DFT results

DFT-PBEsol predicts that P substituting for Te in Cd2SeTe (P-4m2) (under -2.4% of biaxial strain in the (001) plane, 1 in 8) has a lattice constant a of 4.351 Å, a c-axis lattice parameter of 6.388 Å, a doped-site bond distance d_avg, averaged over the 4 nearest neighbours of 2.486 Å and an atomic volume change ΔΩ/Ω_0 of -1.384 %.